First-principles data

- Mg$_{4}$AlSn [P4/mmm], (101)-oriented surface, d$_{slab}$ = 15.4 Å: vdW-DF-C09 (remark: doubtful) mean density of states in a window of roughly ±0.2 eV centred on E$_{F}$ 0.350 states/eV per atom
- Pt$_{3}$Pd$_{2}$Zn$_{4}$ [P-3m1]: GGA-PBEsol mean density of states in a window of roughly ±0.2 eV centred on E$_{F}$ 0.276 states/eV per atom
- La$_{3}$SnSb$_{2}$ [Immm], (010)-oriented surface, d$_{slab}$ = 9.7 Å: r2SCAN+SOC mean density of states in a window of roughly ±0.2 eV centred on E$_{F}$ 0.575 states/eV per atom
- ZrCuSn [P-6m2], (11-20)-oriented surface, d$_{slab}$ = 8.8 Å: SCAN+rVV10 mean density of states in a window of roughly ±0.2 eV centred on E$_{F}$ 0.548 states/eV per atom